Compound  Space group  Theory  Remark  Result
Ru4LaGe6  I-42m  r2SCAN meta-GGA  -  unscreened Drude plasma frequency ħω_p 1.84 eV; lowest plasmon energy 17.54 eV; αs (opaque sample) 53 %; visible light transmission (VLT) through a 10 nm film 22 %; hyperbolic window width 0.00 eV; mean ε2 over 800–2500 nm (interband only, no Drude term) 18
Ca7TiN6  Ibam  r2SCAN meta-GGA  -  average electron effective mass 0.56 m_e
Ir2TaGe2  Pnnm  r2SCAN meta-GGA  metallic, and in good metals electrons carry most of the heat  Pugh ratio (K/G) 1.85; speed of sound (longitudinal) 5.07 km/s; shear-wave speed cs 2.84 km/s; average elastic wave velocity vm 3.16 km/s; Debye characteristic temperature 376 K; minimum lattice thermal conductivity 0.95 W/m-K
K3In3SnS8  R-3m  r²SCAN+rVV10  -  EFG tensor eigenvalue Vzz for K -2.39 ×10²¹ V/m²; electric field gradient asymmetry η at the potassium nucleus 0.48; magnitude of the K quadrupole coupling constant 3.48 MHz; highest K NQR frequency 1.80 MHz; EFG tensor eigenvalue Vzz for In 1.92 ×10²¹ V/m²; electric field gradient asymmetry η at the indium nucleus 0.48
CrMnTe3  R-3  r²SCAN+rVV10  -  elastic tensor component C11 91.9 GPa; elastic tensor component C12 38.1 GPa; elastic tensor component C13 45.0 GPa; elastic tensor component C33 72.6 GPa; elastic tensor component C44 26.6 GPa; elastic tensor component C14 -2.5 GPa
Fe2Ta3  P4/mmm  r2SCAN meta-GGA  -  magnitude of the spin contribution to the iron magnetic moment in the presence of SOC 1.69 μ_B; total spin moment M_spin with spin–orbit coupling (SOC) 1.97 μB per formula unit
RhCoLaP2  I-4m2  r2SCAN meta-GGA  -  minimum Co–P interatomic distance 2.29 Å; minimum Rh–P interatomic distance 2.29 Å; minimum La–P interatomic distance 3.19 Å
Ca2MgZn3  P63/mmc  r2SCAN meta-GGA  -  unscreened Drude plasma frequency ħω_p 4.84 eV; smallest principal Drude plasma energy ħω_p 4.53 eV; lowest plasmon energy 11.23 eV; −ε′/ε″ (633 nm) 1.7; αs (opaque sample) 22 %; visible light transmission (VLT) through a 10 nm film 37 %
IrCuZn4  Cmcm  r2SCAN meta-GGA  -  C_abs/V of a small sphere in water (400–700 nm) 16 μm²/μm³; C_abs/V of a small sphere in water (700–1350 nm) 5.2 μm²/μm³
cubic Sr2Si  Fm-3m  r2SCAN meta-GGA  -  average net Bader charge per Sr atom 1.30 e; average net Bader charge per Si atom -2.60 e
Zr2La2O5Se2  I4/mmm  r2SCAN meta-GGA  -  EFG tensor eigenvalue Vzz for La 5.85 ×10²¹ V/m²; electric field gradient asymmetry η at the lanthanum nucleus 0.00; magnitude of the La quadrupole coupling constant 29.1 MHz; highest La NQR frequency 6.24 MHz; EFG tensor eigenvalue Vzz for Zr 4.63 ×10²¹ V/m²; electric field gradient asymmetry η at the zirconium nucleus 0.00
La4GeSb2  I-42d  r²SCAN+rVV10  -  La 5d PDOS at EF (states/eV/La atom) 1.30; La 4f PDOS at EF (states/eV/La atom) 0.11; Ge 4s PDOS at EF (states/eV/Ge atom) 0.010; Ge 4p PDOS at EF (states/eV/Ge atom) 0.18; Sb 5s PDOS at EF (states/eV/Sb atom) 0.009; Sb 5p PDOS at EF (states/eV/Sb atom) 0.13